Computed values

At the SevenNet-l3i5 (machine-learned potential) level, tetragonal ScNi2Ag (P4/mmm) shows a heat of formation of -0.26 eV per atom.
According to PBEsol, the (100) surface of SrGaAlS4 (P4/nbm) (11.0 Å film) has a calculated band-gap energy of 2.71 eV.
At the r2SCAN level, LuScCF2 (C2/m) shows a θD^el of 458.4 K.
At the PBEsol level, Sr2IrBiO6 (P-1) (remark: not the ground state) shows a Poisson's ratio (Voigt–Reuss–Hill average) of 0.401, a vL (polycrystal) of 4.562 km s⁻¹, a transverse sound velocity vt of the polycrystalline aggregate of 1.852 km s⁻¹ and a θD^el of 258.5 K.